HSE06 + Boltzmann transport with a constant mean free path run on MnP-type ZrTe, structure optimized with r2SCAN, axes chosen so that a > c > b (remark: the same calculation in r2SCAN missed its lab check) finished: apparent carrier concentration from the magnitude of the mean Hall coefficient at 295 K = 0.476 ×10²² cm⁻³, 295 K Hall mobility per nm of MFP = 2.86 cm²/(V s)
HSE06 + Boltzmann transport with a constant mean free path run on β-Ta₂H, r²SCAN geometry, a < b < c setting (remark: the same calculation in r2SCAN missed its lab check) finished: apparent carrier concentration from the magnitude of the mean Hall coefficient at 295 K = 3.45 ×10²² cm⁻³, 295 K Hall mobility per nm of MFP = 1.92 cm²/(V s)
PBEsol + Boltzmann transport with a constant mean free path run on Pd₅TlSe (space group P4/mmm), crystal structure from r2SCAN (remark: the same calculation in r2SCAN missed its lab check) finished: apparent carrier concentration from the magnitude of the mean Hall coefficient at 295 K = 2.24 ×10²² cm⁻³, 295 K Hall mobility per nm of MFP = 1.48 cm²/(V s)
LAK + Boltzmann transport with a constant mean free path run on Zr₃O (space group P6₃22), crystal structure from r2SCAN (remark: the same calculation in r2SCAN missed its lab check; so anisotropic that a polycrystal's value can lie far from the mean) finished: apparent carrier concentration from the magnitude of the mean Hall coefficient at 295 K = 6.35 ×10²² cm⁻³, 295 K Hall mobility per nm of MFP = 0.441 cm²/(V s)
r2SCAN + SOC + Boltzmann transport with a constant mean free path run on Na₂PdH₂ (space group I4/mmm), crystal structure from r2SCAN (remark: the same calculation in r2SCAN missed its lab check; so anisotropic that a polycrystal's value can lie far from the mean) finished: apparent carrier concentration from the magnitude of the mean Hall coefficient at 295 K = 0.0751 ×10²² cm⁻³, 295 K Hall mobility per nm of MFP = 10.2 cm²/(V s)
PBEsol + Boltzmann transport with a constant mean free path run on Ni3Pb2S2 (space group R-3m), r2SCAN structure (remark: the same calculation in r2SCAN missed its lab check) finished: apparent carrier concentration from the magnitude of the mean Hall coefficient at 295 K = 1.38 ×10²² cm⁻³, 295 K Hall mobility per nm of MFP = 1.17 cm²/(V s)
PBEsol + Boltzmann transport with a constant mean free path run on NiBi3 (space group Pnma), r2SCAN structure, axes b < a < c (remark: the same calculation in r2SCAN missed its lab check; without dispersion, so weakly bound layers or chains may lie too far apart; so anisotropic that a polycrystal's value can lie far from the mean) finished: apparent carrier concentration from the magnitude of the mean Hall coefficient at 295 K = 1.76 ×10²² cm⁻³, 295 K Hall mobility per nm of MFP = 1.58 cm²/(V s)
PBEsol + Boltzmann transport with a constant mean free path run on YCd₃ (space group Fm3̄m), crystal structure from r2SCAN (remark: the same calculation in r2SCAN missed its lab check) finished: apparent carrier concentration from the magnitude of the mean Hall coefficient at 295 K = 1.42 ×10²² cm⁻³, 295 K Hall mobility per nm of MFP = 2.88 cm²/(V s)
r2SCAN + Boltzmann transport with a constant mean free path run on Pd₂Tl (space group Pnma), r2SCAN-relaxed structure, b < a < c (remark: this method missed its lab check; the bands' parts of the mean Hall coefficient nearly cancel, so unequal scattering could change even its sign; so anisotropic that a polycrystal's value can lie far from the mean) finished: apparent carrier concentration from the magnitude of the mean Hall coefficient at 295 K = 6.81 ×10²² cm⁻³, 295 K Hall mobility per nm of MFP = 0.631 cm²/(V s)
PBEsol + Boltzmann transport with a constant mean free path run on B19 Mg₀.₅Cd₀.₅, r2SCAN-relaxed structure, b < a < c (remark: the same calculation in r2SCAN missed its lab check) finished: apparent carrier concentration from the magnitude of the mean Hall coefficient at 295 K = 4.73 ×10²² cm⁻³, 295 K Hall mobility per nm of MFP = 1.11 cm²/(V s)
r2SCAN + Boltzmann transport with a constant mean free path run on PbTa3S6 (space group P63/mcm), r2SCAN structure (remark: this method missed its lab check; so anisotropic that a polycrystal's value can lie far from the mean) finished: apparent carrier concentration from the magnitude of the mean Hall coefficient at 295 K = 0.555 ×10²² cm⁻³, 295 K Hall mobility per nm of MFP = 2.92 cm²/(V s)
PBEsol + Boltzmann transport with a constant mean free path run on D024 TiNi₃, crystal structure from r2SCAN (remark: the same calculation in r2SCAN missed its lab check) finished: apparent carrier concentration from the magnitude of the mean Hall coefficient at 295 K = 1.49 ×10²² cm⁻³, 295 K Hall mobility per nm of MFP = 0.906 cm²/(V s)